DFT results

lithium iron nitride LiFeN (space group P63mc, No. 186), uniaxially strained by +1.5% along [0001] by vdW-DF-C09 (remark: without LO-TO splitting) => top optical phonon 725 cm-1
Mg-Tl-In compound Mg2TlIn (space group F-43m, No. 216) by r²SCAN => lattice constant a 7.351 Å, density 6.150 g/cm³, mean distance to the nearest neighbour 3.183 Å
lead bismuth titanium oxide PbBi2TiO6 (space group R3, No. 146), +2% (0001) biaxial strain, out-of-plane dimension fixed by PBE0 (remark: doubtful: the k-points may have missed a band edge, or a crossing of bands) => calculated smallest direct gap 4.166 eV
wurtzite CuCl (space group P63mc) by r²SCAN => calculated band gap 1.09 eV; vs experiment: CuCl (zincblende, F-43m): band gap = 3.43 eV (direct, Gamma6-Gamma7)